Calculated properties

AlAu2Cu5 [I4/mmm], keeping the Cu5Zn2Al lattice
functional: vdW-DF3-opt2
density of states within about 0.2 eV of the Fermi level: 0.271 states/eV per atom